Computed values

Task: estimate the PET-OMat-S (machine-learned potential) result for SrRhBi(010) surface (space group P21/m) (9.0 Å thick layer).
Answer: surface energy γ 0.7 J m-2

Q: What does GGA-PBEsol give for PtPd5(010) surface (space group C2/m) (16.5 Å thick layer)?
A: The surface energy γ is 2.0 J m-2.

Q: What does PET-OMAD-S (machine-learned potential) give for Ta2Mo(100) surface (space group C2/m) (4.0 Å thick layer)?
A: The surface energy γ is 3.0 J m-2.

Q: What does PBEsol+D3 give for MgCu2Se2(11-20) surface (space group R-3m) (11.7 Å thick layer)?
A: The surface energy γ is 1.0 J m-2.

Q: What does PET-OMAD-S (machine-learned potential) give for InAlPAs(010) surface (space group Cm) (8.2 Å thick layer)?
A: The surface energy γ is 0.7 J m-2.

Q: What does DFT-LDA give for AuAg4In(11-20) surface (space group P3m1) (8.9 Å thick layer) (remark: doubtful: it includes the strain energy of another functional's geometry)?
A: The surface energy γ is 1.2 J m-2.

Q: What does SOGGA give for HfTi2Al4(101) surface (space group I4/mmm) (4.1 Å thick layer)?
A: The surface energy γ is 2.0 J m-2.

Q: What does DFT-LDA give for the (11-20) surface of CsAgSnCl6 (space group P312) (10.2 Å film) (remark: doubtful: it includes the strain energy of another functional's geometry)?
A: The surface energy γ is 0.3 J m-2.